Al2TeO6 [#58]
functional: r2SCAN shifted to the HSE06 gap
na(589 nm): 1.77
RI at 589 nm (along b): 1.88
c-axis refractive index at 589 nm: 1.83

PuRhSr2O6 [#14]
functional: r2SCAN shifted to the HSE06 gap
long-wavelength index of refraction: 2.60
optical permittivity ε_opt: 6.74
refractive index at 589 nm: 3.08
double refraction at long wavelengths: 0.151
birefringence at a wavelength of 589 nm: 0.126
energy at which direct absorption first reaches 1 per micrometre: 1.89 eV